{"compound": "F-terminated m-HfO2(-111) (18.3 F nm⁻²)", "system": "surface Hf atom (bonded to 4 F and O, and to 2 N of the adsorbate; 0.1 Å below the adsorbate-free surface's top heavy atom) beside intact adsorbed SiH(NMe2)3, coverage 0.76 per nm²", "method": "r2SCAN ΔSCF on r2SCAN+rVV10 geometries", "remark": "its lab check passed, but had no case like this; the surface is metastable, as it has a lower form; its calibration, in a metal, may not carry over; a bond of the surface opens; less sure for a transition metal in a compound", "BE(Hf 4f7/2) relative to E_vac of the surface prior to adsorption (single-line experimental calibration) [eV]": 24.88}